DFT results

At the optB88-vdW level, Rb3NbSeTe3 [R3m] shows a calculated smallest direct gap of 1.133 eV.

According to HSE12s, MnFe [No. 65] (-2.4% biaxial strain in the (010) plane) has a calculated VBM–CBM gap of 0.00 eV.

According to WC, TaMoNi12Ga2 [I4/mmm] has a calculated VBM–CBM gap of 0.00 eV.

At the HSE06 level, CuGaSiTe4 [I-4] (on the lattice of CuInSiTe4) shows a calculated smallest direct gap of 1.877 eV, an isotropic shear modulus μ (Hill approximation) of 18.14 GPa, a Young's modulus (Voigt–Reuss–Hill average) of 44.21 GPa, a C11 of 45.23 GPa, a C12 of 13.15 GPa and a C13 of 19.99 GPa.

At the HSE03 level, Y4Co4Ga [C2/m] (remark: doubtful: it relaxed to a cell whose proportions differ from the given one's by over 8%) shows a density of states within about 0.2 eV of the Fermi energy of 0.460 states/eV per atom.

At the HSE06 level, OsTlBr6 [No. 166] (+1.5% uniaxial strain along [11-20]) shows a max. atomic spin moment ms of 2.119 Bohr magnetons.

According to PBEsol, VZnGa [No. 194] (at 6 GPa) has a ΔV/V0 of -3.907 %.

At the HSE06 level, MgIn2HfO6 [R-3] (-1% uniaxial strain along [1-100]) shows a mean ε_trans of 0.293 %.

According to r2SCAN+SOC, PtPd2Zn6 [No. 12] (-0.75% biaxial strain in the (001) plane) has a density of states within about 0.2 eV of the Fermi energy of 0.246 states/eV per atom.

According to r2SCAN, MgInGaSiO6 [No. 146] has a calculated VBM–CBM gap of 3.68 eV.

At the PBEsol level, RbPrS2 [No. 166] (+1.5% biaxial strain in the (0001) plane) shows a calculated VBM–CBM gap of 0.00 eV.

According to SevenNet-l3i5 (machine-learned potential), Cu4Rh [I4/m] has an incompressibility of 169 GPa.

According to PET-OMAD-S (machine-learned potential), Nb6W [R-3] has an isotropic shear modulus μ (Hill approximation) of 29.00 GPa, a Young's modulus (Voigt–Reuss–Hill average) of 82.11 GPa, a C11 of 199.2 GPa, a C12 of 142.1 GPa, a C13 of 146.2 GPa and a C33 of 192.0 GPa.

At the PBEsol level, Ag3CuBr8 [R-3m] shows a density of states within about 0.4 eV of the Fermi energy of 0.855 states/eV per atom.

At the r2SCAN level, CoNiInSb [No. 51] (remark: doubtful: it includes the strain energy of another functional's geometry) shows an enthalpy of formation of -0.04 eV per atom.

According to HSE06, Ba5BiPO2 [No. 8] has a calculated VBM–CBM gap of 1.72 eV.

According to rev-vdW-DF2, ZrPt2S3Se3 [No. 156] (remark: doubtful: the gap is so narrow that the bands may be crossed or inverted) has a calculated smallest direct gap of 0.793 eV.

According to PBEsol, Zn5S2Se2Te [No. 12] has an average volume per atom of 18.5 Å^3/atom.

At the PBEsol+DMFT level, Zr2FeIr2CoGa2 [No. 115] shows a calculated VBM–CBM gap of 0.00 eV.

According to r2SCAN, Na2MgH4 [No. 139] has an incompressibility of 33 GPa.

According to OFR2, MoCo2NiSi5 [No. 8] (+1% uniaxial strain along [001]) has a density of states within about 0.2 eV of the Fermi energy of 0.140 states/eV per atom.

At the SCAN+rVV10 level, Ba2CuInO3S [P4/nmm] (remark: doubtful: the cell isn't fully relaxed) shows an average volume per atom of 17.5 Å^3/atom.

At the r2SCAN level, FeCu2 [No. 11] (remark: not the ground state; doubtful: it includes the strain energy of another functional's geometry) shows an enthalpy of formation of 0.22 eV per atom.

At the rVV10 level, C7H9NO6S [No. 2] shows a calculated smallest direct gap of 3.263 eV.